Computed values

Germanium replacing arsenic (Ge(As)) (5-fold site) in ordered BaAg2Sb0.5As1.5 (space group C222) (1 in every 9 substituted) was studied in DFT (r2SCAN) (remark: doubtful: it includes the strain energy of another functional's geometry), where its substitution energy equals 1.02 eV.
Sb substituting for Mg in Mg2C3 (space group C2/m) (1 in 24) was studied in optB88-vdW (remark: doubtful: it includes the strain energy of another functional's geometry), where its substitution energy equals 4.63 eV.
Within DFT (r2SCAN), calcium replacing tantalum (Ca(Ta)) (7-fold site) in B4Ta3 (space group Immm) (1 in every 15 substituted) is found to have a substitution energy of 2.76 eV.
Molybdenum replacing vanadium (Mo(V)) (site 1 of 2) in N5NbTa2V2 (space group P3m1) (1 in every 8 substituted) was studied in DFT (r2SCAN), where its substitution energy equals 1.34 eV.
Within DFT (r2SCAN), silicon replacing gallium (Si(Ga)) (3-fold site) in Ga6Sr (space group P4/mmm) (1 in every 24 substituted) is found to have a substitution energy of 0.62 eV.
Within MACE-MPA-0 (machine-learned potential), antimony replacing silicon (Sb(Si)) (site 4 of 4) in Co5Ni3Si4 (space group Pm) (1 in every 8 substituted) is found to have a substitution energy of 1.99 eV.
Within AM05, Sb substituting for Pb (site 1 of 4) in Pb7Se2Te5 (space group P-1) (1 in 14) (remark: doubtful: it includes the strain energy of another functional's geometry) is found to have a substitution energy of 1.24 eV.
Ruthenium replacing rhodium (Ru(Rh)) in CaGe2Rh (space group C2/m) (1 in every 8 substituted) was studied in DFT (PBEsol), where its substitution energy equals 0.99 eV.
Within r2SCAN+rVV10, platinum replacing scandium (Pt(Sc)) in wolframite-type O4ScTa (space group P2/c) (1 in every 4 substituted) is found to have a substitution energy of 10.05 eV.
Lead replacing gallium (Pb(Ga)) (site 1 of 2) in ordered In0.2Ga0.4Al0.4Sb (space group Cm) (1 in every 6 substituted) was studied in DFT (LDA) (remark: doubtful: it includes the strain energy of another functional's geometry), where its substitution energy equals 1.04 eV.
Palladium replacing vanadium (Pd(V)) in pyrochlore O7V2Y2 (1 in every 8 substituted) was studied in mBEEF (remark: doubtful: it includes the strain energy of another functional's geometry), where its substitution energy equals 5.38 eV.
Silicon replacing arsenic (Si(As)) (site 3 of 3) in Al7As5P2 (space group Imm2) (1 in every 10 substituted) was studied in SevenNet-0+D3(BJ) (machine-learned potential), where its substitution energy equals 1.44 eV.
Se substituting for S (site 2 of 2) in KHS (space group Pmc21) (1 in 8) was studied in TPSS (remark: doubtful: it includes the strain energy of another functional's geometry), where its substitution energy equals 0.25 eV.
Within DFT (PBEsol), lithium replacing germanium (Li(Ge)) in orthorhombic Cu2GeSe3 (space group Imm2) (1 in every 5 substituted) (remark: doubtful: it relaxed to a cell whose proportions differ from the given one's by over 8%) is found to have a substitution energy of -0.92 eV.
Within DFT (PBEsol), Hf substituting for Y (13-fold site) in Y4Rh3Au (space group P4/mmm) (1 in 16) is found to have a substitution energy of 0.32 eV.
Within PET-OMat-S (machine-learned potential), Pt substituting for Li in LiNb3O8 (space group Cmcm) (1 in 4) is found to have a substitution energy of 4.48 eV.
Tin replacing silver (Sn(Ag)) in chalcopyrite AgAlS2 (space group I-42d) (1 in every 8 substituted) was studied in DFT (PBEsol), where its substitution energy equals 2.05 eV.
Bismuth replacing tellurium (Bi(Te)) in ordered PbS0.5Se0.25Te0.25 (space group P-1) (1 in every 4 substituted) was studied in r2SCAN+SOC (remark: doubtful: it includes the strain energy of another functional's geometry), where its substitution energy equals 1.53 eV.
Tantalum replacing strontium (Ta(Sr)) in rock-salt OSr (1 in every 16 substituted) was studied in vdW-DF2 (remark: doubtful: the cell isn't fully relaxed), where its substitution energy equals 5.46 eV.
Arsenic replacing tellurium (As(Te)) in stannite Cu2HgSiTe4 (space group I-42m) (1 in every 16 substituted) was studied in PET-OMat-S (machine-learned potential), where its substitution energy equals 0.37 eV.
Nb substituting for Ta in Ta3Zn2N (space group P4132) (1 in 12) was studied in PET-OMAD-S (machine-learned potential), where its substitution energy equals -0.14 eV.
Antimony replacing sulfur (Sb(S)) (site 3 of 3) in HfS3 (space group P21/m) (1 in every 24 substituted) was studied in HSE06+D3(BJ), where its substitution energy equals 4.11 eV.
Sulfur replacing tellurium (S(Te)) in SbSc2Te (space group P4/mmm) (1 in every 8 substituted) was studied in SevenNet-0 (machine-learned potential), where its substitution energy equals -1.04 eV.
Within r2SCAN+SOC, Ga substituting for Si (site 5 of 5) in PtNi3Si5 (space group P3m1) (1 in 20) is found to have a substitution energy of 0.21 eV.